Simulation summary

Task: estimate the DFT (LDA) result for a sheet of Pb2SnGeS4 (space group Pm) (1 layer) (remark: doubtful).
Answer: electron affinity χ 3.00 eV

Task: estimate the DFT-PBEsol result for a (111)-oriented slab of Au (gold) (t ≈ 13 Å, outermost Au atoms replaced with W).
Answer: average nearest-neighbor distance 2.637 Å, height difference Δz between the highest and lowest atoms 12.05 Å and shortest interatomic distance between a substituted site and the remainder of the film 2.451 Å

Task: estimate the HSE03 result for the (110) surface of ThCl4 (space group I41/amd) (11.9 Å film).
Answer: computed minimum vertical band gap 5.113 eV

Task: estimate the DFT (LDA) result for neutral antisite nickel on the carbon sublattice in CaHfNi2C2 (space group P-4m2) (calculated in a cell of 24 atoms).
Answer: greatest distance moved by any host atom 0.311 Å

Task: estimate the DFT-r2SCAN result for an oxygen substitutional on carbon (site 2 of 3) in Ta4WC5 (space group R-3m) (sublattice concentration 1/20).
Answer: electronic density of states near the Fermi level (within about 0.4 eV) 0.332 states/eV per atom

Task: estimate the DFT-PBEsol result for the (11-20) surface of CdZnSSe (space group P3m1) (4.0 Å film).
Answer: IP 6.11 eV

Task: estimate the SevenNet-l3i5 (machine-learned potential) result for the (001) MnP-type iridium monosilicide surface (space group Pnma) (thickness t = 12.5 Å).
Answer: surface energy 1.43 J m-2

Q: What does PET-MAD-S 1.6 (machine-learned potential) give for Al6As2PSb3 (space group P31m)?
A: The atomic volume is 25.7 Å³/atom.